DFT results

O6SnSr2Ti (#87) (+1% strain applied along the [110] axis) was studied in vdW-DF-C09, where its average volume per atom equals 13 Å³ per atom. Within GGA-PBEsol, Li2NbO6Ta (#25) is found to have a calculated bandgap energy of 1.8 eV. Within GGA-PBEsol, GeN2OSi (#1) (P1 atomic arrangement with 64% mixed pairs) is found to have a total energy with respect to the Cm-ordered phase of 2.419 meV/atom. Within GGA-PBE, ordered Mg0.5Zn0.5O (#12) is found to have a static dielectric constant ε0 of 18. BiLi2NbO6 (#146) (-1.6% strain applied along the [1-100] axis) was studied in GGA-PBEsol, where its electron effective mass equals 0.61 m₀. Within r²SCAN, kesterite CZTSe (#82) ((001) in-plane biaxial strain of -0.75%) is found to have a strain along the (001) plane normal of 0.915 %. ordered Hf0.4Zr0.6O2 (#139) ((001) in-plane biaxial strain of +0.75%) was studied in GGA-PBE, where its average volume per atom equals 11 Å³ per atom. FeMnNiPt (#47) (+3% strain along [001], no Poisson relaxation) was studied in MACE-MPA-0 (machine-learned potential), where its strain-induced change in total energy equals 8.625 meV/atom and its uniaxial stress (tension positive) equals 6.946 GPa. Within r²SCAN, IrCoSi2 (Pmn21) (remark: doubtful: it includes the strain energy of another functional's geometry) is found to have a ΔHf of -0.6 eV per atom. Within r²SCAN, ordered Cd0.2Zn0.8Se (#119) (remark: doubtful: it includes the strain energy of another functional's geometry) is found to have a ΔHf of -0.8 eV per atom. Within GW (G0W0 from PBEsol), CdSeTeZn (#156) (-4.5% strain applied along the [1-100] axis) is found to have a calculated minimum direct energy gap of 1.079 eV. HfMoSe4 (#164) ((0001) in-plane biaxial strain of -0.75%) was studied in optB88-vdW, where its D(E) averaged from about 0.4 eV below to about 0.4 eV above EF equals 0.202 states/eV per atom. Within PBEsol0, antifluorite potassium telluride is found to have a calculated minimum direct energy gap of 3.524 eV. Within r²SCAN, Mo2NbO8V (#47) (at p = 12 GPa) (remark: doubtful) is found to have a maximum first-shell bond length around vanadium of 1.949 Å and a dilatation ΔV/V of -4.040 %. Within HSE06@PBE, ordered Ge0.5Si2.5N4 (#6) ((010) in-plane biaxial strain of -2.4%) is found to have a calculated bandgap energy of 5.3 eV. Within GGA-PBE, CaCeO7Zr2 (#74) ((100) in-plane biaxial strain of -1.5%) is found to have an average volume per atom of 13 Å³ per atom.